First-principles data

## WV2C (Cmcm), +3% uniaxial strain along [100], other dimensions held
OFR2 results
theoretical bandgap energy: 0.0 eV

## Fr2TeCl6 (Fm-3m, cubic), +2.4% biaxial strain in (110), no Poisson relaxation
DFT-PBEsol results
median energy of optical excitations: 6.469 eV
strain energy per atom: 2.069 meV per atom
average in-plane normal stress (+ tensile, − compressive): 0.505 GPa

## Cs2TlCl5 (I4mm), +1.5% uniaxial strain along [110]
DFT-HSE06 results
average Poisson strain: -0.506 %

## CaCuFeP2 (I-4m2, tetragonal)
MACE-MPA-0 (machine-learned potential) results
remark: not the ground state
K0: 76 GPa

## ZrFeH (Pmma, orthorhombic)
DFT-PBEsol results
remark: without LO-TO splitting
top zone-centre optical mode: 1433 1/cm

## SiSn (F-43m), +0.75% biaxial strain in the (111) plane
rMS-RPBEl results
me*: 0.14 m₀

## delafossite CuGaO2 (R-3m)
GLLB-SC results
remark: doubtful
orientationally averaged effective hole mass (harmonic average): 2.629 m₀

## MgZnS2 (P1), Cm order
DFT-HSE06 results
lattice parameter along the a axis: 3.911 Å
length of lattice vector b: 6.782 Å
unit cell dimension c: 6.794 Å
theoretical density: 3.005 g/cm³
average nearest-neighbor distance: 2.375 Å